First-principles data

gas-phase dissociative electron attachment e⁻ + Al(vinyl)2 → Al(vinyl) + C2H3⁻ | B2GP-PLYP-D3(BJ)//ωB97X-D3(BJ) (remark: not checked against measurements) | thermochemical threshold at 0 K 1.69 eV
gas-phase dissociative electron attachment e⁻ + Si(OMe)3(OAc) → Si(OMe)2(OAc) + OCH3⁻ | B2GP-PLYP-D3(BJ)//ωB97X-D3(BJ) (remark: not checked against measurements) | thermochemical threshold at 0 K 3.53 eV
dipolar dissociation (DD) channel e⁻ + Co(CO)3(NO) → [NO]⁻ + [Co(CO)3]⁺ + e⁻ (gas phase) | B2GP-PLYP-D3(BJ)//ωB97X-D3(BJ) (remark: not checked against measurements) | thermochemical threshold at 0 K 8.78 eV
the gas-phase dissociative ionization e⁻ + SeMe(iPr) → Se(iPr)⁺ + CH3 + 2 e⁻ | B2GP-PLYP-D3(BJ)//ωB97X-D3(BJ) (remark: not checked against measurements) | thermochemical threshold at 0 K 11.06 eV